Within r2SCAN meta-GGA, a neutral As-site vacancy (site 1 of 4) in AlAs$_4$In$_5$Sb$_2$ [P1, No. 1] (periodic cell with 24 atoms) is found to have an average outward breathing displacement of the defect's nearest neighbours of -0.207 angstrom and a maximum atomic displacement in the host lattice of 0.759 angstrom.

Within MS-PBEl, an In-on-Ag substitution (14-fold site) in Ag$_3$Ca$_2$Sc [P4/mmm, No. 123] (site fraction 1/12) (remark: doubtful: it includes the strain energy of another functional's geometry) is found to have a substitutional energy of -0.21 eV.

Within HSE06 hybrid DFT, a (010)-oriented surface of Sr$_3$As$_2$ (tristrontium diarsenide) [Immm, No. 71] (film 6.0 angstroms in thickness) is found to have a surface energy per unit area of 0.40 J m⁻².

Al$_4$Au$_3$CuLa$_2$ [P$\bar{4}$m2, No. 115] was studied in HSE06 hybrid DFT, where its theoretical band gap E$_g$ equals 0.00 eV.

Within r2SCAN meta-GGA, a GaIr$_2$Ta(100) slab [I4/mmm, No. 139] (film 4.0 angstroms in thickness) is found to have a DOS near E$_F$ (about ±0.2 eV) of 0.844 states/eV per atom.

an ordered Sc$_{0.75}$In$_{0.25}$N(100) slab [I4/mmm, No. 139] (film 4.5 angstroms in thickness) was studied in DFT-LDA (remark: doubtful: it includes the strain energy of another functional's geometry), where its surface energy per unit area equals 1.32 J m⁻².

Cu substituting for Au in Ti6PtAu [Pm-3] (1 in 4) was studied in HSE06 hybrid DFT, where its DOS near E$_F$ (about ±0.4 eV) equals 0.774 states/eV per atom.

Within PET-OMat-S (machine-learned potential), CN$_6$NbW$_6$ [P3m1, No. 156] is found to have a Voigt–Reuss–Hill shear modulus of 150.4 GPa, a Young's modulus (Voigt–Reuss–Hill average) of 395.4 GPa, a stiffness matrix element C11 of 611.7 GPa, a stiffness matrix element C12 of 205.6 GPa, a stiffness matrix element C13 of 239.4 GPa and a stiffness matrix element C33 of 600.6 GPa.

Y2GaSn2 [C2/m] was studied in DFT (PBEsol), where its DOS near E$_F$ (about ±0.4 eV) equals 0.517 states/eV per atom, its Voigt–Reuss–Hill shear modulus equals 33.75 GPa, its Young's modulus (Voigt–Reuss–Hill average) equals 87.15 GPa, its Hill-averaged Poisson ratio equals 0.291, its aggregate compressional wave velocity V$_P$ equals 4.190 km s⁻¹ and its polycrystalline transverse sound velocity equals 2.275 km s⁻¹.

Within PBEsol+DMFT, an Ag-on-Ni substitution (site 4 of 5) in CoNi$_5$Pd$_2$ [R3m, No. 160] (20% Ag doping) is found to have a maximum dynamically screened moment of a d shell in the paramagnetic state of 1.740 μB and a largest instantaneous d-shell magnetic moment of 1.945 μB.

A neutral Sc vacancy in LaY2ScIn4 [R-3m] (32-atom cell) was studied in DFT (PBEsol), where its DOS near E$_F$ (about ±0.4 eV) equals 0.697 states/eV per atom.

Within MACE-MPA-0 (machine-learned potential), Ag$_3$Cu$_9$Ti$_4$ [Pm$\bar{3}$m, No. 221] (remark: doubtful: the cell and its end members may not have kept one structure) is found to have an alloy formation enthalpy from the Fm$\bar{3}$m parent compounds TiCu$_3$ and TiAg$_3$ of 14.18 meV per atom.

A Fe-on-Pt substitution (site 1 of 4) in CoNi$_3$Pt$_4$Si$_8$ [Pm, No. 6] (site fraction 1/8) was studied in r2SCAN meta-GGA, where its substitutional energy equals 1.09 eV.

Within r2SCAN meta-GGA, a MnNiSe$_2$(10$\bar{1}$0) slab [P$\bar{3}$m1, No. 164] (film 9.4 angstroms in thickness) is found to have an E$_{vac}$ − E$_F$ of 5.36 eV.

Within r2SCAN+SOC, a Sn-on-Bi substitution in As$_3$BiGa$_4$ [P$\bar{4}$3m, No. 215] (site fraction 1/4) (remark: doubtful) is found to have a substitutional energy of 0.24 eV.

Within vdW-DF2, a film, in (010) orientation, of Ga$_3$Mg$_2$Ni (≈8-Å-thick layer with the outermost Mg substituted by In, indices in the ordered crystal's lattice basis) is found to have a theoretical band gap E$_g$ of 0.00 eV.